Simulation summary

compound	system	functional	remark	result
hydroxylated (101) surface of α-cristobalite SiO2, 4.9 OH nm⁻², all single silanols	reaction O-WF5* + H2O → O-WF4(OH)* + HF (co-reactant's ligand exchange; following O-H* + WF6 → O-WF5* + HF; the grafted W is bonded to one O of the surface), 1.63 nm² cell	r2SCAN+rVV10	-	bond distance of the new W-O bond in the product state 1.85 angstrom; bond distance of the new H-O bond in the product state 0.97 angstrom
hydroxylated wurtzite ZnO(0001), with 5.6 bridging OH per nm²	reaction O-H* + WF6 → O-WF5* + HF (first ligand exchange), 1.08 nm² cell	r2SCAN+rVV10	the polar slab has an unscreened field	bond distance of the new W-O bond in the product state 1.77 angstrom
amorphous Al2O3 with 7.2 OH/nm²	reaction O-H* + WF6 → O-WF5* + HF, 1.11 nm² cell	r2SCAN+rVV10	one patch of a glass that a learned potential made; other bonds change too; the slab has a lower form	product-state length of the newly formed W–O bond 1.81 angstrom
amorphous HfO2 with 6.7 OH/nm²	reaction O-H* + WCl5 → O-WCl4* + HCl, 1.19 nm² cell	r2SCAN+rVV10	one patch of a glass that a learned potential made; other bonds change too	product-state length of the newly formed W–O bond 1.73 angstrom